DFT results

Formula, Space group, System, Functional, Remark, Result
hexagonal Hf2S, P6_3/mmc, "carbon dopant on a sulfur site, sublattice concentration 1/8", r²SCAN, -, a 3.365 Å; unit-cell parameter c 11.60 Å; mean distance between the dopant and its 6 nearest neighbours 2.437 Å; change in cell volume per atom -1.605 %
(100)-oriented tetragonal ScCo2BSi surface, I4mm, thickness t = 5.4 Å, GGA-PBEsol, -, density of states N(E) averaged over approximately E_F ± 0.2 eV 0.719 states/eV per atom
monoclinic TiP4, C2/c, -, MS0, -, density of states N(E) averaged over approximately E_F ± 0.4 eV 0.519 states/eV per atom
(101)-oriented tetragonal Nb5Al3 surface, I4/mcm, thickness t = 9.1 Å, GGA-PBEsol, -, density of states N(E) averaged over approximately E_F ± 0.2 eV 0.947 states/eV per atom
orthorhombic Ba2Au4Ga3Sb, C222, "potassium dopant on a barium site, sublattice concentration 1/6", GGA-PBEsol, -, ΔE_sub 1.52 eV
(11-20)-oriented hexagonal Si3C surface, P-6m2, thickness t = 6.8 Å, GGA-PBEsol, -, E_vac − E_CBM 4.61 eV
Y3ScIn4, P4/mmm, "(110) surface, 5.1 Å film", GGA-PBEsol, -, WF 3.51 eV
(100)-oriented tetragonal Ni4Cu3Al surface, I4/mmm, thickness t = 9.0 Å, HSE12s, doubtful: it includes the strain energy of another functional's geometry, surface energy per unit area 1.79 J m-2
orthorhombic Pt6Ni5P, Immm, "palladium dopant on a nickel site (site 3 of 3), 10% Pd doping", r²SCAN+rVV10, -, density of states N(E) averaged over approximately E_F ± 0.4 eV 0.817 states/eV per atom; near-E_F spin polarization -55.48 %; net magnetic moment of the simulation cell (spin only) 10.75 μ_B; largest on-site spin moment 1.094 μ_B
(100)-oriented tetragonal AgZn2GaS4 surface, I-42m, thickness t = 5.5 Å, r²SCAN+D4, doubtful: it includes the strain energy of another functional's geometry, surface energy per unit area 0.87 J m-2
orthorhombic KLiCu2Br4, I222, "zinc dopant on a lithium site, sublattice concentration 1/4", HSE, -, theoretical largest energy gap near the Fermi level 2.446 eV; theoretical ε(lowest unoccupied) − ε(highest occupied) 0.000 eV
monoclinic Cd2ZnS2Se, Cm, "neutral sulfur vacancy (next to 4 Cd), 24-atom cell, chemical potentials of the pure elements", HSE, -, formation energy E_f 2.65 eV